Simulation summary

Formula, System, Method, Remark, Shortest bond length Si-Co [Å], Longest bond length Si-Co [Å], Bond length Si-N (to the adsorbate) [Å]
"bare CoSi2(111), ending in a Si-Co-Si trilayer", "surface Si atom (bonded to 3 Co, and to N of the adsorbate; 0.1 Å above the adsorbate-free surface's top heavy atom) beside intact adsorbed SiH3(NMe2), coverage 0.91 per nm²", r²SCAN+rVV10, "at best metastable, as a reacted form is lower", 2.29, 2.30, 2.01